DFT results

Within hybrid DFT (HSE06), a nearest-neighbor Zn_Al–Zr_Al pair in wurtzite aluminum nitride in P63mc (charge -1, spin 1/2, about Cs symmetry, nucleus: N with 3 Al at 1.86 to 1.87 Å and 1 Zr at 2.26 Å, 2.26 Å from the atom with the most spin) is found to have an isotropic ¹⁴N hfcc of -2.77 MHz, a ¹⁴N dipolar HFCC A_dip (A∥ = A_iso + 2A_dip) of 1.42 MHz, a ¹⁴N NQCC of 0.30 MHz, an asymmetry parameter of the electric-field-gradient (EFG) tensor of 0.34, a Voronoi atomic spin population ρ of 0.050 electrons and an integrated s spin density inside the atomic PAW sphere of -0.001 electrons.